Simulation summary

According to r2SCAN meta-GGA, the (010) surface plane of IrNi5 [No. 38] (slab thickness = 5.1 Å) has a vacuum work function of 4.4 eV.
At the HSE06 hybrid DFT level, a (100) film of V5Mo2 (about 9 Å thick ({332} on the underlying cubic axes), with Nb for the outermost V) shows an electronic DOS in a window of about ±0.2 eV centered on the Fermi energy of 0.603 states/eV per atom.
At the r²SCAN+SOC level, Zr2Cu2GeSiSb2 [No. 115] shows an electronic DOS in a window of about ±0.4 eV centered on the Fermi energy of 0.222 states/eV per atom.
According to HSE06 hybrid DFT, the (11-20) surface plane of AgInSn [No. 160] (slab thickness = 5.0 Å) has a vacuum work function of 4.0 eV.
According to r2SCAN meta-GGA, a neutral Ge vacancy (site 4 of 14) in Ge7Si [Pm] (32-atom cell, Si-rich) (remark: doubtful) has a defect formation enthalpy ΔHf of 2.6 eV.
According to r²SCAN+D3(BJ)+SOC, BaPdP [No. 198] has an electronic DOS in a window of about ±0.4 eV centered on the Fermi energy of 0.412 states/eV per atom.
According to r2SCAN meta-GGA, a neutral Nb-on-Pd antisite in NbPt5Pd2 [I4/mmm] (32-atom cell) has an average outward relaxation of the first-neighbor shell around the defect of -0.027 Å and a maximum host-atom displacement of 0.048 Å.
At the r2SCAN meta-GGA level, the (100) surface plane of FeCoPd2 [No. 139] (slab thickness = 5.6 Å) shows a vacuum work function of 4.6 eV.
According to HSE06 hybrid DFT, Ta3Nb3Ga2N2 [No. 8] has an electronic DOS in a window of about ±0.4 eV centered on the Fermi energy of 0.346 states/eV per atom and a formation energy referenced to the Cmcm phases of Ta3GaN and Nb3GaN of -6.116 meV/atom.
According to SCAN, MgZnO2 [I-42d] (under +0.75% of biaxial strain in the (001) plane) has a calculated max. energy gap near EF of 2.448 eV and a calculated HOMO-LUMO energy gap ΔEHL of 2.448 eV. Experiment gives Mg0.5Zn0.5O (alloy) a band gap of 4.5 eV (film).
According to HSE06 hybrid DFT, the (10-10) surface plane of Mn6Ge2P [No. 189] (slab thickness = 16.4 Å) (remark: doubtful: it includes the strain energy of another functional's geometry) has a surface energy per unit area of 1.2 J m-2.
According to DFT-LDA, the (100) surface of TaWMo [I4mm] (12.7 Å film) has an electronic DOS in a window of about ±0.2 eV centered on the Fermi energy of 0.821 states/eV per atom.
According to r2SCAN meta-GGA, a neutral missing O atom (site 1 of 4) in ZnAl4O7 [No. 15] (48 atoms per supercell, pure elements as reference) has a defect formation enthalpy ΔHf of 6.8 eV.
According to HSE06 hybrid DFT, the (110) surface of Sc2HfPd3Ge3 [Amm2] (7.3 Å film) has a calculated band gap Eg of 0.0 eV.
At the AM05 level, a neutral native Ge interstitial in GeNb2SiSb2 [No. 115] (calculated in a cell of 24 atoms) shows an electronic DOS in a window of about ±0.4 eV centered on the Fermi energy of 0.410 states/eV per atom.
According to PET-OMAD-S (machine-learned potential), a neutral Ti-on-Hf antisite in HfTi3C2 [P63/mmc] (48-atom cell, from the pure elements) has a defect formation enthalpy ΔHf of 0.1 eV.
At the r²SCAN+rVV10 level, a neutral W-on-Pd antisite (site 4 of 5) in WMnPd14 [No. 123] (calculated in a cell of 32 atoms) shows an electronic DOS in a window of about ±0.4 eV centered on the Fermi energy of 0.819 states/eV per atom, a spin polarization around the Fermi energy of -0.71 %, a total magnetization of the cell of 7.97 Bohr magnetons and a largest local spin magnetic moment μ_spin of 4.107 Bohr magnetons.
At the r²SCAN+rVV10 level, the (010) surface plane of FeTi2Si2 [No. 12] (slab thickness = 3.7 Å) shows a calculated band gap Eg of 0.0 eV.
At the r2SCAN meta-GGA level, the (010) surface of BaIrO5 [P-1] (11.6 Å film) shows a mean nearest-neighbor separation of 1.954 Å, a geometric slab thickness excluding atomic radii of 10.82 Å and a shortest interatomic distance of 1.772 Å.
At the PET-OMat-S (machine-learned potential) level, Ga substituting for B in CaPdNi3B [No. 191] (1/6 substitution) shows a ΔE_sub of 1.4 eV.
At the r2SCAN meta-GGA level, the (010) surface plane of Tl2Cu2HfSe4 [No. 12] (slab thickness = 3.8 Å) shows a surface energy per unit area of 0.3 J m-2.
At the DFT (PBEsol) level, a neutral missing Se atom in AgGa2Se4 [No. 111] (calculated in a cell of 28 atoms) shows an electronic DOS in a window of about ±0.4 eV centered on the Fermi energy of 0.338 states/eV per atom.
According to optPBE-vdW, Pb substituting for In (site 3 of 3) in Ba2Mg3In4Al [P-4m2] (1 in 16) (remark: doubtful: it includes the strain energy of another functional's geometry) has a ΔE_sub of -0.1 eV.
According to r2SCAN meta-GGA, a neutral He interstitial in Sc5Al3 [P4/mmm] (32-atom cell) has a maximum host-atom displacement of 0.170 Å.